{"formula": "gas-phase protolysis Rh(C2H4)2Cp + N2H4 → Rh(NH2NH)(C2H4)2 + CpH", "xc": "transition-state theory with Eckart tunneling on PW6B95-D3(BJ)//ωB97X-D3(BJ)", "remark": "the same calculation in ωB97M-V missed its lab check on rates", "common logarithm of the high-pressure limiting rate coefficient in cm³ molecule⁻¹ s⁻¹ at 100 °C": -35.1, "common logarithm of the high-pressure limiting rate coefficient in cm³ molecule⁻¹ s⁻¹ at 200 °C": -30.9, "common logarithm of the high-pressure limiting rate coefficient in cm³ molecule⁻¹ s⁻¹ at 300 °C": -28.1, "common logarithm of the high-pressure limiting rate coefficient in cm³ molecule⁻¹ s⁻¹ at 400 °C": -26.1}